Calculated properties

We ran GFN1-xTB (tight binding) on TiS2 (titanium sulfide) [Pa-3] and found that its bulk modulus is 96 GPa. As measured, TiS2 (P-3m1) has a bulk modulus of 45.9 GPa.